First-principles data

ferroelectric orthorhombic HfO2, Ti(Hf), μ_tot(q = +2) = 2 μB, μ_tot(q = +1) = 1 μB
functional: r2SCAN + one-dimensional multiphonon theory with HSE06 coupling
remark: the same atoms are lower as another defect; one charge would lose its carrier to a band; from an extrapolated curve; such values missed their lab check badly, and real capture can be far faster
direct multiphonon capture cross-section at 300 K (hole capture at charge +1): 2.7e-22 cm²